Simulation summary

Compound & Case & Functional & Remark & Result \\
\hline
formation of [Hf(C$_{5}$H$_{7}$O$_{2}$)$_{2}$(H$_{2}$O)$_{4}$]²⁺ from [Hf(C$_{5}$H$_{7}$O$_{2}$)(OH)(H$_{2}$O)$_{4}$]²⁺ and C$_{5}$H$_{8}$O$_{2}$ in aqueous solution with release of H$_{2}$O & ligand, in any protonation state: acetylacetonate & LC-ωPBE-D3(BJ)/SMD//B3LYP-D4 with no outer waters & not checked against measurements, and ωB97M-V/SMD's mean absolute error on binding constants is 9.3 log units & decimal logarithm of the equilibrium constant K at 25 °C 3.7 \\
baddeleyite-type HfO$_{2}$ & aluminum replacing hafnium next to indium replacing hafnium, charge -1, spin 1/2, about C1 symmetry, nucleus: Hf with 7 O at 2.04 to 2.25 Å, 6.69 Å from the atom with the most spin & PBEsol on HSE06 geometries & this charge is never the stable one & Voronoi spin population of the atom 0.001 electrons \\
a-SiBCN (8 at.% H, Si$_{28}$B$_{24}$N$_{54}$C$_{8}$H$_{10}$ supercell) & reaction B-N + HBr → B-Br + H-N of one molecule with one B-N bond, attack on B bonded to 2 N and 1 C at one representative 1.43 Å bond, displacing N bonded to 2 B and 1 Si at 107° and 120° to the breaking bond & r²SCAN+rVV10 & this method missed its lab check on reaction energies; the glass is a bond-switching model; other bonds change too; this glass's gap and easiest reactions may be those of defects; the attacked bond doesn't fully break & reaction energy ΔE referenced to the isolated molecule and the bare glass, negative if favorable 1.03 eV \\
cleavage of Hf-O in Hf(OH)$_{3}$-OZr(OH)$_{3}$ (cluster model for doped/mixed HfO$_{2}$) by HF, in water & 1 M etchant, 3 more waters treated explicitly, bond from the metal to the incoming group forms first & r²SCAN-D4/SMD//B3LYP-D4 & this method missed its lab check; includes the metal's uptake of water; the metal may hold too few waters; forms with a further bridge, which can be much lower, were left out & G(TS2) − G(separated reactants) for the Hf–O bond-breaking step at 25 °C -81.9 kJ mol⁻¹; Gibbs free energy change from the separated reactants to the product complex at 25 °C -98.3 kJ mol⁻¹ \\
hydroxyl-covered (0001) face of alpha-Al$_{2}$O$_{3}$ with 15.3 bridged OH groups/nm² & band of the C-C stretch of CH bonded to two C (mixed with the antisymmetric deformation of CH3 bonded to C; bend of CH bonded to two C; the lower in wavenumber of 2 such; one mode per cell) at the reacting site after the step O-H* + Hf(MeCp)2Me(OMe) → O-Hf(MeCp)2(OMe)* + CH4, cell covering 1.4 square nanometres & r²SCAN+rVV10 & not checked against measurements; the product may have lower forms & I$_{IR}$ per cell (E ⊥ surface) 0.0 km/mol \\
the gas-phase ion-pair formation e⁻ + SiH2(SMe) → SiH2⁻ + SMe⁺ (rearranged) + e⁻ & - & B2GP-PLYP-D3(BJ)//ωB97X-D3(BJ) & not checked against measurements & 0 K thermochemical threshold energy 9.64 eV \\
a-In-Zn-O (cation ratio In:Zn = 2:1) & O atom (of a hydroxyl; neighbours Zn at 2.14 Å (which has 5 O), In at 2.17 Å (6 O), In at 2.22 Å (6 O); H at 0.980 Å; 0.98 Å from the defect) at interstitial H (charge +1; as a hydroxyl; nearest metals In at 2.6 Å, In at 2.6 Å, Zn at 2.7 Å, Zn at 2.8 Å and Zn at 3.0 Å) & r²SCAN with a full core hole & such values missed their lab check; a learned potential made the glass; includes a lasting rearrangement of the glass & O K-edge onset energy relative to that of the same atom in the defect-free cell 1.96 eV; O K-edge absorption centroid shift relative to the same atom without the defect 0.89 eV \\
a-In-Zn-O (cation ratio In:Zn = 1:5) & O atom (bonded to 4 Zn; 3.41 Å from the defect) (the higher in coupling of 2 such) at interstitial H (charge +1; as a hydroxyl; nearest metals Zn at 2.2 Å, Zn at 2.4 Å, Zn at 2.6 Å, Zn at 2.7 Å and In at 2.8 Å) & LAK on r²SCAN geometries & such values missed their lab check; a learned potential made the glass & electric quadrupole coupling constant C_Q of the O-17 nucleus 3.05 MHz \\